## Cr2MoRu (space group R-3m)
MACE-MPA-0 (machine-learned potential) results
mean atomic volume: 13.3 Å^3/atom

## NiC2N2SeS (space group Cm)
rVV10 results
remark: doubtful
average electron effective mass: 1.27 m_0

## Ga4B2As3Sb3 (space group P3m1), +1% biaxial strain in the (0001) plane
MACE-MPA-0 (machine-learned potential) results
lowest optical-branch frequency at the BZ center (negative for an imaginary mode): 29.04 1/cm

## CrFe2Ir9 (space group P-3m1)
r2SCAN results
remark: doubtful: two programs disagree under PBEsol
total magnetic moment per atom: 0.70 μB/atom

## B4P2AsSb (space group Amm2)
r2SCAN results
d_max from As to its first coordination shell: 2.109 Å

## SrIrGe2 (space group R-3m)
HSE12s results
mean atomic volume: 21.1 Å^3/atom

## ZrNbCSi (space group P-3m1), on the lattice of ZrNbCGe
HSE06 results
near-Fermi-level density of states (DOS, window half-width ≈ 0.2 eV): 0.290 states/eV per atom

## Hf2ScN (space group P63/mmc), -1.2% uniaxial strain along [11-20]
r2SCAN results
remark: without LO-TO splitting
maximum zone-center phonon frequency (no LO-TO splitting): 491 1/cm

## Mn2CoNi9 (space group P-3m1)
MACE-MPA-0 (machine-learned potential) results
remark: without LO-TO splitting
maximum zone-center phonon frequency (no LO-TO splitting): 271 1/cm

## PbSi5C4Ge2 (space group P3m1)
PBEsol results
mean atomic volume: 14.5 Å^3/atom

## GaZn5 (space group P-6m2)
PBEsol results
ρ × λ parallel to the c axis: 8.477 10⁻¹⁶ Ω m²

## KAuI2 (space group P63/mmc)
HSE06 results
computed band gap Eg: 4.10 eV

## ScPdCuGe2 (space group I-4m2), -2.4% biaxial strain in the (001) plane
rMS-RPBEl results
mean atomic volume: 16.1 Å^3/atom

## TaNbCo3Ni (space group R3m)
HSE06 results
computed band gap Eg: 0.00 eV

## BaSrRhGe (space group R3m)
r2SCAN results
mass per unit volume: 4.718 g/cm³
nearest-neighbor distance averaged over all atoms: 2.886 Å
a-axis length: 4.346 Å
lattice parameter c: 25.85 Å
average Rh-site bond length (3 nearest neighbors): 2.510 Å

## ZrAgAl (space group P-6m2), +1.5% uniaxial strain along [0001]
MACE-MPA-0 (machine-learned potential) results
remark: without LO-TO splitting
maximum zone-center phonon frequency (no LO-TO splitting): 293 1/cm

## LaGe2Al2 (space group I4/mmm)
r2SCAN results
near-Fermi-level density of states (DOS, window half-width ≈ 0.2 eV): 0.368 states/eV per atom
ħω_p (directional average): 4.935 eV
ħω_p,ab: 4.098 eV
Drude plasma energy ħω_p along the c axis: 6.284 eV
product of resistivity and electron mean free path, averaged over directions: 15.03 10⁻¹⁶ Ω m²
ρ0λ within the basal plane: 20.52 10⁻¹⁶ Ω m²

## CdGaSbTe (space group R3m), +1.5% biaxial strain in the (0001) plane
SevenNet-0 (machine-learned potential) results
mean atomic volume: 34.0 Å^3/atom

## 2H-AgAlO2
HSE06 results
computed Eg^dir: 4.130 eV

## ZrTaSi (space group I4/mmm)
PET-MAD-S 1.6 (machine-learned potential) results
highest zone-center phonon frequency of the computed cell: 336.1 1/cm

## C2BrNO (space group P-1)
r2SCAN+D3(BJ)-ATM results
formation energy per atom: -0.03 eV/atom

## FeRh2In (space group P4/mmm), at 3 GPa
HSE06 results
total magnetic moment per atom: 1.28 μB/atom

## zincblende BeTe
r2SCAN results
mass per unit volume: 4.997 g/cm³
nearest-neighbor distance averaged over all atoms: 2.452 Å
a-axis length: 5.663 Å
shortest interatomic distance involving Be: 2.452 Å
experimental value: density 5.09 g/cm³ (zincblende, calculated density), a = 5.626 Å (sphalerite, 298 K)

## Fe2BC (space group Amm2)
WC results
near-Fermi-level density of states (DOS, window half-width ≈ 0.2 eV): 0.837 states/eV per atom
mean Fermi velocity ⟨vF⟩: 2.323 10⁵ m/s
degree of spin polarisation around EF: -43.48 %
maximum atom-resolved spin moment: 1.248 Bohr magnetons

## Ag3CuAl2 (space group P3m1)
r2SCAN-L results
near-Fermi-level density of states (DOS, window half-width ≈ 0.2 eV): 0.262 states/eV per atom

## Al4AsSb3 (space group P-4m2), +2% uniaxial strain along [100], other dimensions held
r2SCAN results
ΔE vs. the undeformed cell: 3.792 meV atom⁻¹
longitudinal stress in uniaxial tension (+) or compression (−): 2.151 GPa

## SrFeF6 (space group R-3)
PBEsol+U results
degree of spin polarisation around EF: 100 %
maximum atom-resolved spin moment: 3.764 Bohr magnetons

## MnFe2Ge3 (space group Cmmm)
MS1 results
total magnetic moment per atom: 0.87 μB/atom

## ZrTi2MoGe2 (space group P4mm)
PBEsol results
bulk elastic modulus: 160 GPa

## GeSe2 (space group P3121)
LDA results
remark: doubtful: it includes the strain energy of another functional's geometry
formation energy per atom: -0.11 eV/atom
experimental value: GeSe2 (phase not stated): formation enthalpy -93.2 kJ/mol (298.15 K)

## BaLaO2Cl (space group P4mm)
HSE06 results
computed Eg^dir: 4.906 eV

## NbP2 (space group Immm)
r2SCAN results
mean atomic volume: 16.3 Å^3/atom